Calculated properties

Sr on the Hf sublattice paired with a missing O atom at the 180° ferroelectric domain wall on (010) in polar orthorhombic (Pca2₁) HfO2, wall: locally Pbca with tetragonal pattern reversed and polar layers in register, charge: 0, defect positions: (0, 0, 0) and (0.25, -0.25, -0.25) in nonpolar parent cell, site: O (CN 3), wall area per complex: 53 Å², wall motion: O crosses cation plane
functional: r2SCAN on r2SCAN+rVV10 geometries
remark: not checked against measurements; the defect partly reverses its neighbours; the defect changes its form as the wall passes; a layer can be half reversed, so the wall's places are only nominal; the defect's form is only metastable; a lower path may be missing; a lower form on the path isn't counted; a well on the path isn't counted
energy barrier for the DW to step through the point defect, easy direction of motion: 0.996 eV
energy barrier for the domain wall to step through the defect in the harder direction: 1.384 eV